Computed values

Formula	Space group	System	Method	Remark	Result
W (tungsten)	Im$\bar{3}$m, No. 229	under a constant hydrostatic tension of 2 GPa, in shear on (112) along [-1-11], other stresses relaxed, stress and strain counted from the hydrostatic state	DFT-PBEsol	-	Cauchy shear stress τ under 1.4% shear deformation 2.22 GPa; Cauchy shear stress τ under 3.5% shear deformation 5.49 GPa; Cauchy shear stress τ under 7% shear deformation 10.4 GPa; Cauchy shear stress τ under 10.5% shear deformation 14.4 GPa; Cauchy shear stress τ under 14% shear deformation 17.0 GPa; Cauchy shear stress τ under 17.5% shear deformation 18.0 GPa
Si (silicon)	Fd$\bar{3}$m, No. 227	ordered alloy with B on 1 of 8 Si sites, neutral Si7B cell of symmetry P-43m, in shear on (111) along [11-2], other stresses relaxed	DFT-PBEsol	-	Cauchy shear stress τ under 35% shear deformation 6.77 GPa
NiSi (nickel monosilicide)	Pnma, No. 62	MnP-type structure, axes b < a < c, in shear on (010) along [100], other stresses relaxed	RPBE	not well converged with the k-mesh, so an early peak may not be real	Cauchy shear stress τ under 17.5% shear deformation 13.2 GPa; Cauchy shear stress τ under 17.9% shear deformation 13.0 GPa; Cauchy shear stress τ under 18.4% shear deformation 12.4 GPa; Cauchy shear stress τ under 19.2% shear deformation 2.74 GPa; Cauchy shear stress τ under 21% shear deformation 1.96 GPa
InP (indium phosphide)	F$\bar{4}$3m, No. 216	in shear on (111) along [1-10], other stresses relaxed	DFT (r2SCAN)	-	Cauchy shear stress τ under 21% shear deformation 4.53 GPa; Cauchy shear stress τ under 24.5% shear deformation 4.92 GPa; Cauchy shear stress τ under 28% shear deformation 5.23 GPa; Cauchy shear stress τ under 31.5% shear deformation 5.41 GPa; Cauchy shear stress τ under 35% shear deformation 5.40 GPa; Cauchy shear stress τ under 38.5% shear deformation 5.10 GPa
NiAl (nickel monoaluminide)	Pm$\bar{3}$m, No. 221	in shear on (110) along [1-11], other stresses relaxed	RPBE	-	Cauchy shear stress τ under 38.5% shear deformation 7.66 GPa
GaAs (gallium arsenide)	F$\bar{4}$3m, No. 216	ordered alloy with P on 1 of 4 As sites, neutral Ga4As3P cell of symmetry P-43m, in shear on (111) along [11-2], other stresses relaxed	RPBE	-	Cauchy shear stress τ under 1.4% shear deformation 0.48 GPa; Cauchy shear stress τ under 3.5% shear deformation 1.16 GPa; Cauchy shear stress τ under 7% shear deformation 2.19 GPa; Cauchy shear stress τ under 10.5% shear deformation 3.09 GPa; Cauchy shear stress τ under 14% shear deformation 3.84 GPa; Cauchy shear stress τ under 17.5% shear deformation 4.46 GPa
C (carbon)	Fd$\bar{3}$m, No. 227	in shear on (111) along [11-2], other stresses relaxed	DFT (r2SCAN)	-	Cauchy shear stress τ under 1.4% shear deformation 7.26 GPa; Cauchy shear stress τ under 3.5% shear deformation 17.8 GPa; Cauchy shear stress τ under 7% shear deformation 34.3 GPa; Cauchy shear stress τ under 10.5% shear deformation 49.2 GPa; Cauchy shear stress τ under 14% shear deformation 62.5 GPa; Cauchy shear stress τ under 17.5% shear deformation 74.0 GPa
TiSi$_{2}$ (titanium disilicide)	Fddd, No. 70	C54 structure, axes b < a < c, in shear on (001) along [100], other stresses relaxed	DFT-PBEsol	-	Cauchy shear stress τ under 1.4% shear deformation 1.05 GPa; Cauchy shear stress τ under 3.5% shear deformation 2.66 GPa; Cauchy shear stress τ under 7% shear deformation 5.44 GPa; Cauchy shear stress τ under 10.5% shear deformation 8.25 GPa; Cauchy shear stress τ under 14% shear deformation 10.8 GPa; Cauchy shear stress τ under 17.5% shear deformation 13.0 GPa
HfO2	P21/c	baddeleyite structure, axes a < b < c, β = 100°, in shear on (011) along [-100], other stresses relaxed	DFT-PBEsol	-	Cauchy shear stress τ under 16.3% shear deformation 16.7 GPa; Cauchy shear stress τ under 16.9% shear deformation 16.8 GPa; Cauchy shear stress τ under 17.5% shear deformation 16.2 GPa; Cauchy shear stress τ under 21% shear deformation 8.34 GPa
TaN	P-6m2	WC-type structure, in shear on (10-11) along [-12-10], other stresses relaxed	RPBE	-	Cauchy shear stress τ under 1.4% shear deformation 2.98 GPa; Cauchy shear stress τ under 3.5% shear deformation 7.49 GPa; Cauchy shear stress τ under 7% shear deformation 14.9 GPa; Cauchy shear stress τ under 10.5% shear deformation 21.1 GPa; Cauchy shear stress τ under 14% shear deformation 25.6 GPa; Cauchy shear stress τ under 17.5% shear deformation 27.1 GPa
RuAl (ruthenium aluminide)	Pm$\bar{3}$m, No. 221	in shear on (112) along [-1-11], other stresses relaxed	RPBE	past the first instability in r2SCAN	Cauchy shear stress τ under 22.5% shear deformation 14.8 GPa; Cauchy shear stress τ under 24.5% shear deformation 14.4 GPa; Cauchy shear stress τ under 28% shear deformation 12.5 GPa
MoSi$_{2}$ (molybdenum disilicide)	I4/mmm, No. 139	C11b structure, in shear on (011) along [100], other stresses relaxed	RPBE	past the first instability in r2SCAN	Cauchy shear stress τ under 17.5% shear deformation 24.7 GPa; Cauchy shear stress τ under 19.2% shear deformation 24.3 GPa; Cauchy shear stress τ under 21% shear deformation 22.9 GPa
Nb	Im-3m	in shear on (001) along [100], other stresses relaxed	DFT-PBEsol	-	Cauchy shear stress τ under 14% shear deformation 4.51 GPa; Cauchy shear stress τ under 17.5% shear deformation 6.73 GPa; Cauchy shear stress τ under 21% shear deformation 9.18 GPa; Cauchy shear stress τ under 24.5% shear deformation 11.6 GPa; Cauchy shear stress τ under 28% shear deformation 13.7 GPa; Cauchy shear stress τ under 29.8% shear deformation 14.3 GPa
Ru	P63/mmc	in shear on (11-22) along [11-2-3], other stresses relaxed	DFT (r2SCAN)	-	Cauchy shear stress τ under 1.4% shear deformation 3.05 GPa; Cauchy shear stress τ under 3.5% shear deformation 7.55 GPa; Cauchy shear stress τ under 7% shear deformation 14.4 GPa; Cauchy shear stress τ under 10.5% shear deformation 19.8 GPa; Cauchy shear stress τ under 14% shear deformation 23.1 GPa; Cauchy shear stress τ under 17.5% shear deformation 23.8 GPa
BaTiO$_{3}$ (barium titanate)	P4mm, No. 99	tetragonal perovskite structure, in shear on (010) along [100], other stresses relaxed	RPBE	in r2SCAN the structure is unstable, or nearly so, even before it's strained	Cauchy shear stress τ under 15.8% shear deformation 13.6 GPa; Cauchy shear stress τ under 17.5% shear deformation 14.6 GPa; Cauchy shear stress τ under 21% shear deformation 15.9 GPa; Cauchy shear stress τ under 24.5% shear deformation 16.4 GPa; Cauchy shear stress τ under 28% shear deformation 16.2 GPa; Cauchy shear stress τ under 31.5% shear deformation 15.8 GPa
ZrB$_{2}$ (zirconium diboride)	P6/mmm, No. 191	AlB2-type structure, in shear on (0001) along [2-1-10], other stresses relaxed	DFT (r2SCAN)	-	Cauchy shear stress τ under 1.4% shear deformation 3.59 GPa; Cauchy shear stress τ under 3.5% shear deformation 8.91 GPa; Cauchy shear stress τ under 7% shear deformation 17.4 GPa; Cauchy shear stress τ under 10.5% shear deformation 25.0 GPa; Cauchy shear stress τ under 14% shear deformation 31.4 GPa; Cauchy shear stress τ under 17.5% shear deformation 36.5 GPa
HfN (hafnium nitride)	Fm$\bar{3}$m, No. 225	in shear on (001) along [110], other stresses relaxed	DFT (r2SCAN)	-	Cauchy shear stress τ under 21% shear deformation 27.4 GPa; Cauchy shear stress τ under 24.5% shear deformation 29.8 GPa; Cauchy shear stress τ under 28% shear deformation 30.8 GPa; Cauchy shear stress τ under 31.5% shear deformation 30.1 GPa
MgO (magnesium oxide)	Fm$\bar{3}$m, No. 225	in shear on (001) along [110], other stresses relaxed	DFT (r2SCAN)	-	Cauchy shear stress τ under 1.4% shear deformation 2.23 GPa; Cauchy shear stress τ under 3.5% shear deformation 5.54 GPa; Cauchy shear stress τ under 7% shear deformation 10.8 GPa; Cauchy shear stress τ under 10.5% shear deformation 15.7 GPa; Cauchy shear stress τ under 14% shear deformation 19.9 GPa; Cauchy shear stress τ under 17.5% shear deformation 23.1 GPa
SiC	P63mc	4H polytype, in shear on (11-20) along [0001], other stresses relaxed	DFT (r2SCAN)	-	Cauchy shear stress τ under 1.4% shear deformation 2.42 GPa; Cauchy shear stress τ under 3.5% shear deformation 6.04 GPa; Cauchy shear stress τ under 7% shear deformation 12.0 GPa; Cauchy shear stress τ under 10.5% shear deformation 17.8 GPa; Cauchy shear stress τ under 14% shear deformation 23.3 GPa; Cauchy shear stress τ under 17.5% shear deformation 28.4 GPa
Si$_{3}$N$_{4}$ (silicon nitride)	P6$_{3}$/m, No. 176	β-Si3N4-type structure, in shear on (10-10) along [-12-10], other stresses relaxed	DFT (r2SCAN)	-	Cauchy shear stress τ under 21% shear deformation 23.4 GPa; Cauchy shear stress τ under 24.5% shear deformation 27.1 GPa; Cauchy shear stress τ under 26.2% shear deformation 28.8 GPa; Cauchy shear stress τ under 26.7% shear deformation 29.0 GPa
Ta (tantalum)	Im$\bar{3}$m, No. 229	in shear on (112) along [11-1], other stresses relaxed	DFT-PBEsol	-	Cauchy shear stress τ under 14% shear deformation 6.28 GPa; Cauchy shear stress τ under 17.5% shear deformation 8.30 GPa; Cauchy shear stress τ under 21% shear deformation 10.2 GPa; Cauchy shear stress τ under 24.5% shear deformation 11.4 GPa; Cauchy shear stress τ under 28% shear deformation 12.4 GPa; Cauchy shear stress τ under 31.5% shear deformation 13.4 GPa
Pt (platinum)	Fm$\bar{3}$m, No. 225	in shear on (110) along [001], other stresses relaxed	DFT (r2SCAN)	a lower, probably false magnetic state was set aside; sensitive to the electronic smearing; past the first instability in r2SCAN	Cauchy shear stress τ under 7% shear deformation 3.38 GPa; Cauchy shear stress τ under 10.5% shear deformation 4.49 GPa; Cauchy shear stress τ under 12.2% shear deformation 4.88 GPa; Cauchy shear stress τ under 13.1% shear deformation 5.01 GPa; Cauchy shear stress τ under 14% shear deformation 5.06 GPa; Cauchy shear stress τ under 15.8% shear deformation 4.93 GPa
Ga$_{2}$O$_{3}$ (gallium oxide)	C2/m, No. 12	β-gallia-type structure, axes b < c < a, β = 104°, in shear on (100) along [001], other stresses relaxed	DFT (r2SCAN)	-	Cauchy shear stress τ under 21% shear deformation 16.4 GPa; Cauchy shear stress τ under 21.9% shear deformation 16.4 GPa; Cauchy shear stress τ under 22.3% shear deformation 16.2 GPa
NbN (niobium nitride)	Fm$\bar{3}$m, No. 225	in shear on (001) along [110], other stresses relaxed	DFT-PBEsol	in r2SCAN the structure is unstable, or nearly so, even before it's strained	Cauchy shear stress τ under 1.4% shear deformation 0.98 GPa; Cauchy shear stress τ under 3.5% shear deformation 2.66 GPa; Cauchy shear stress τ under 7% shear deformation 6.02 GPa; Cauchy shear stress τ under 10.5% shear deformation 8.77 GPa; Cauchy shear stress τ under 14% shear deformation 10.9 GPa; Cauchy shear stress τ under 15.8% shear deformation 11.2 GPa
Cu	Fm-3m	in shear on (001) along [110], other stresses relaxed	DFT-PBEsol	past the first instability in r2SCAN	Cauchy shear stress τ under 17.5% shear deformation 10.3 GPa; Cauchy shear stress τ under 21% shear deformation 10.6 GPa; Cauchy shear stress τ under 24.5% shear deformation 10.6 GPa; Cauchy shear stress τ under 28% shear deformation 10.2 GPa
AlN (aluminum nitride)	P6$_{3}$mc, No. 186	wurtzite structure, in shear on (10-11) along [-12-10], other stresses relaxed	DFT (r2SCAN)	-	Cauchy shear stress τ under 1.4% shear deformation 1.86 GPa; Cauchy shear stress τ under 3.5% shear deformation 4.63 GPa; Cauchy shear stress τ under 7% shear deformation 9.05 GPa; Cauchy shear stress τ under 10.5% shear deformation 13.1 GPa; Cauchy shear stress τ under 14% shear deformation 16.7 GPa; Cauchy shear stress τ under 17.5% shear deformation 19.7 GPa
Ni	Fm-3m	in shear on (001) along [100], other stresses relaxed	DFT (r2SCAN)	-	Cauchy shear stress τ under 17.5% shear deformation 7.33 GPa
Fe (iron)	Im$\bar{3}$m, No. 229	in shear on (110) along [1-10], other stresses relaxed	DFT-PBEsol	functionals differ widely for this metal	Cauchy shear stress τ under 21% shear deformation 11.0 GPa; Cauchy shear stress τ under 24.5% shear deformation 10.7 GPa